Calculated properties

Compound; Case; Theory; Remark; log10 of the site-normalized net reaction rate in s⁻¹ at 150 °C, with competing channels neglected; log10 of the site-normalized net reaction rate in s⁻¹ at 250 °C, with competing channels neglected; log10 of the site-normalized net reaction rate in s⁻¹ at 350 °C, with competing channels neglected
methylated amorphous SiO₂ with 2.8 Si-CH₃/nm² and 1.4 OH/nm² (model of SiOCH); "reaction O-H* + Ru(EtCp)2 → O-Ru(EtCp)* + EtCpH (Ru(EtCp)2 = bis(ethylcyclopentadienyl)ruthenium) at a full inhibitor layer of (dimethylamino)trimethylsilane (bound by SiMe3(NMe2) + H* → SiC3H9* + C2H7N; 0.7 per nm²), 1.45 nm² slab cell, gas phase at 10 Pa"; transition-state theory on optB88-vdW//r²SCAN+rVV10; "not checked against measurements; one patch of a glass that a learned potential made; the slab may have a lower form; with estimated vibrations"; -20.3; -15.6; -12.5